First-principles data

compound & case & method & remark & result \\
\hline
adsorbed HCOO on Ru(0001) (cyclopentadienyl precoverage 1.3 nm⁻²) & simulation cell of 1.59 nm² in the surface plane & r2SCAN+rVV10//rev-vdW-DF2 & the same calculation in rev-vdW-DF2 missed its lab check on clean surfaces & formation energy (against H2O(g), CH4(g) and H2(g)) 0.56 eV \\
CCHC adsorbed on Rh(111) precovered with 6.0 N per nm² & 1.01 nm² cell & r2SCAN+rVV10//rev-vdW-DF2 & the same calculation in rev-vdW-DF2 missed its lab check on clean surfaces; the layer has a lower arrangement that the search missed; the slab's lower magnetic state isn't used & formation energy (against CH4(g) and H2(g)) 5.08 eV; change in adsorption energy from the clean surface (positive if weaker) 0.93 eV \\